DFT (r2SCAN) predicts that O diffusion along the Σ7 (321)[-111] symmetric tilt grain boundary in bcc Mo (remark: this method missed its lab check) has an energy change on segregation from the lowest-energy site in bulk Mo (negative if energetically favourable) of -2.41 eV.